Computed values

crystal; space group; system; theory; result
IrSbS; Pca21; negative charge carriers (e⁻); HSE06 + spin-orbit coupling; "largest ratio of power factor to scattering time at room temperature 3.4 ×10¹⁰ W/(m K² s); largest ratio of power factor to scattering time at 600 K 13 ×10¹⁰ W/(m K² s); largest ratio of power factor to scattering time at 900 K 29 ×10¹⁰ W/(m K² s)"
HfSnO4; I41md; -; r2SCAN; "optical dielectric constant 4.22; ionic contribution to the dielectric constant 13.6; refractive index 2.05; n_max − n_min 0.112; sub-bandgap reflectance 0.119; electronic polarizability 9.17 Å³ per formula unit"
Mg5ZnN4; Pmmn; -; r2SCAN; highest polar longitudinal optical phonon frequency 686 1/cm
CuHPO4; R-3; -; r2SCAN; specific isochoric heat capacity c_v at T = 298 K 0.657 J/g·K